a mean-field microkinetic model on rev-vdW-DF2 (worse than guessing on published processes) run on ABC-type thermal ALD process Ru(EtBz)(CHD) → O3 → H2 for Ru on Ru(10-11), doses: 10 Pa for 2 s then 100 Pa for 10 s then 100 Pa for 10 s, with 5 s purges, PhEt: ethylbenzene, chd: 1,3-cyclohexadiene (remark: this model missed its lab check; the model has no sink for the precursor's carbon, so any that stays limits growth; saturation is unsure, as dense layers rebuild the surface; no growth of Ru; that may be false, as this functional puts deposition too far uphill) finished: net Ru growth per cycle (100 °C) = 0.15 atoms/nm²